Simulation summary

F4 In2 Pb1 (I4/mmm, tetragonal), 2D sheet, 2 ML | rVV10 | conduction band minimum below the vacuum level 3.3 eV
CuI2O6 (P21), S substituting for O (site 3 of 6), 1 in 24 | r2SCAN meta-GGA | unit-cell edge length a 5.626 Å | b 5.317 Å | lattice constant c 9.291 Å | average distance from the dopant site to its 2 nearest neighbors 2.267 Å | relative variation of the volume per atom 4.421 %
CdInGaO4 (Cm), neutral O vacancy (next to 1 Cd, 1 Ga and 2 In), 28-atom cell | r2SCAN meta-GGA | average outward movement of the atoms coordinating the defect site -0.081 Å | maximum atomic displacement in the host lattice 0.819 Å
Ag2 Ge1 Se4 Zn1 (C2, monoclinic) | r2SCANh | calculated electronic band gap 1.3 eV